{"formula": "LaPtTe", "sg": "C2/m, monoclinic", "xc": "r2SCAN+rVV10", "400–700 nm absorption cross section per volume of a sphere in water in the small-particle limit [μm²/μm³]": 9.0, "700–1350 nm absorption cross section per volume of a sphere in water in the small-particle limit [μm²/μm³]": 1.8}
{"formula": "Sr₂LaFe₂O₇", "sg": "I4/mmm, tetragonal", "xc": "r2SCAN+U", "400–700 nm absorption cross section per volume of a sphere in water in the small-particle limit [μm²/μm³]": 4.6, "700–1350 nm absorption cross section per volume of a sphere in water in the small-particle limit [μm²/μm³]": 14}
{"formula": "SrAl2Sn2", "sg": "I4/mmm", "xc": "r²SCAN", "400–700 nm absorption cross section per volume of a sphere in water in the small-particle limit [μm²/μm³]": 9.7, "700–1350 nm absorption cross section per volume of a sphere in water in the small-particle limit [μm²/μm³]": 4.4}
{"formula": "Y6NiZn5", "sg": "Cmmm", "xc": "r²SCAN", "400–700 nm absorption cross section per volume of a sphere in water in the small-particle limit [μm²/μm³]": 17, "700–1350 nm absorption cross section per volume of a sphere in water in the small-particle limit [μm²/μm³]": 8.3}
{"formula": "Sc₆Ga₅Al", "sg": "Immm, orthorhombic", "xc": "r²SCAN", "400–700 nm absorption cross section per volume of a sphere in water in the small-particle limit [μm²/μm³]": 13, "700–1350 nm absorption cross section per volume of a sphere in water in the small-particle limit [μm²/μm³]": 3.2}
{"formula": "ZrTi₄Ru", "sg": "C2/m, monoclinic", "xc": "r²SCAN", "400–700 nm absorption cross section per volume of a sphere in water in the small-particle limit [μm²/μm³]": 11, "700–1350 nm absorption cross section per volume of a sphere in water in the small-particle limit [μm²/μm³]": 4.1}
{"formula": "NiSbAs", "sg": "Pmn2₁, orthorhombic", "xc": "r²SCAN", "400–700 nm absorption cross section per volume of a sphere in water in the small-particle limit [μm²/μm³]": 9.9, "700–1350 nm absorption cross section per volume of a sphere in water in the small-particle limit [μm²/μm³]": 3.8}
{"formula": "MgAg₄Ga₃", "sg": "C2/m, monoclinic", "xc": "r²SCAN", "400–700 nm absorption cross section per volume of a sphere in water in the small-particle limit [μm²/μm³]": 9.9, "700–1350 nm absorption cross section per volume of a sphere in water in the small-particle limit [μm²/μm³]": 2.1}
{"formula": "FeNiZn2", "sg": "P4/mmm", "xc": "r²SCAN", "400–700 nm absorption cross section per volume of a sphere in water in the small-particle limit [μm²/μm³]": 18, "700–1350 nm absorption cross section per volume of a sphere in water in the small-particle limit [μm²/μm³]": 6.4}
{"formula": "La3Ag4Si2", "sg": "C2/m", "xc": "r²SCAN", "400–700 nm absorption cross section per volume of a sphere in water in the small-particle limit [μm²/μm³]": 22, "700–1350 nm absorption cross section per volume of a sphere in water in the small-particle limit [μm²/μm³]": 5.3}
{"formula": "La3Ag2Sn", "sg": "Cmmm", "xc": "r²SCAN", "400–700 nm absorption cross section per volume of a sphere in water in the small-particle limit [μm²/μm³]": 20, "700–1350 nm absorption cross section per volume of a sphere in water in the small-particle limit [μm²/μm³]": 6.3}
{"formula": "YGaAl₂", "sg": "Cmcm, orthorhombic", "xc": "r²SCAN", "400–700 nm absorption cross section per volume of a sphere in water in the small-particle limit [μm²/μm³]": 11, "700–1350 nm absorption cross section per volume of a sphere in water in the small-particle limit [μm²/μm³]": 5.6}
{"formula": "Nb₂Ru₃Ga", "sg": "P4/mmm, tetragonal", "xc": "r²SCAN", "400–700 nm absorption cross section per volume of a sphere in water in the small-particle limit [μm²/μm³]": 7.3, "700–1350 nm absorption cross section per volume of a sphere in water in the small-particle limit [μm²/μm³]": 4.0}
{"formula": "Ag₆TeS₂", "sg": "C2/m, monoclinic", "xc": "r2SCAN+rVV10", "400–700 nm absorption cross section per volume of a sphere in water in the small-particle limit [μm²/μm³]": 12, "700–1350 nm absorption cross section per volume of a sphere in water in the small-particle limit [μm²/μm³]": 2.2}
{"formula": "SrPt₄ZnSb", "sg": "R3̄, rhombohedral", "xc": "r²SCAN", "400–700 nm absorption cross section per volume of a sphere in water in the small-particle limit [μm²/μm³]": 15, "700–1350 nm absorption cross section per volume of a sphere in water in the small-particle limit [μm²/μm³]": 3.8}
{"formula": "La₅Pt₃Cu₂Al₁₅", "sg": "I4mm, tetragonal", "xc": "r²SCAN", "400–700 nm absorption cross section per volume of a sphere in water in the small-particle limit [μm²/μm³]": 15, "700–1350 nm absorption cross section per volume of a sphere in water in the small-particle limit [μm²/μm³]": 5.1}
{"formula": "BaAu₃As", "sg": "I4mm, tetragonal", "xc": "r²SCAN", "400–700 nm absorption cross section per volume of a sphere in water in the small-particle limit [μm²/μm³]": 18, "700–1350 nm absorption cross section per volume of a sphere in water in the small-particle limit [μm²/μm³]": 5.6}
{"formula": "Tc₂Al", "sg": "I4/mmm, tetragonal", "xc": "r²SCAN", "400–700 nm absorption cross section per volume of a sphere in water in the small-particle limit [μm²/μm³]": 5.3, "700–1350 nm absorption cross section per volume of a sphere in water in the small-particle limit [μm²/μm³]": 2.9}
{"formula": "Y₂AgAu₂", "sg": "P4/mbm, tetragonal", "xc": "r²SCAN", "400–700 nm absorption cross section per volume of a sphere in water in the small-particle limit [μm²/μm³]": 31, "700–1350 nm absorption cross section per volume of a sphere in water in the small-particle limit [μm²/μm³]": 6.0}
{"formula": "La2ScPt4Ga3", "sg": "P-4m2", "xc": "r²SCAN", "400–700 nm absorption cross section per volume of a sphere in water in the small-particle limit [μm²/μm³]": 20, "700–1350 nm absorption cross section per volume of a sphere in water in the small-particle limit [μm²/μm³]": 6.4}
{"formula": "L12 Ni₃Al", "xc": "r²SCAN", "400–700 nm absorption cross section per volume of a sphere in water in the small-particle limit [μm²/μm³]": 16, "700–1350 nm absorption cross section per volume of a sphere in water in the small-particle limit [μm²/μm³]": 3.1}
{"formula": "ScZrNiCu", "sg": "Amm2, orthorhombic", "xc": "r²SCAN", "400–700 nm absorption cross section per volume of a sphere in water in the small-particle limit [μm²/μm³]": 18, "700–1350 nm absorption cross section per volume of a sphere in water in the small-particle limit [μm²/μm³]": 5.3}
{"formula": "MnPt₂Au", "sg": "P4/mmm, tetragonal", "xc": "r²SCAN", "400–700 nm absorption cross section per volume of a sphere in water in the small-particle limit [μm²/μm³]": 12, "700–1350 nm absorption cross section per volume of a sphere in water in the small-particle limit [μm²/μm³]": 5.2}
{"formula": "Ca₂Cu₂Zn", "sg": "Immm, orthorhombic", "xc": "r²SCAN", "400–700 nm absorption cross section per volume of a sphere in water in the small-particle limit [μm²/μm³]": 35, "700–1350 nm absorption cross section per volume of a sphere in water in the small-particle limit [μm²/μm³]": 4.7}